First-principles data

When the aqueous species La(C6H4O2)(H2O)7⁺ (capped square antiprismatic, singlet, ligand bound by 2 phenolic O; ligand, in any protonation state: catecholate) is calculated with ωB97M-V/SMD//B3LYP-D4 with no outer waters, the lowest Wiberg bond order from La to the ligand's phenolic O is 0.34, the highest Wiberg bond order from La to the ligand's phenolic O is 0.39, the smallest WBI between La and a coordinated water molecule is 0.18 and the largest La–O(water) Wiberg bond index is 0.25.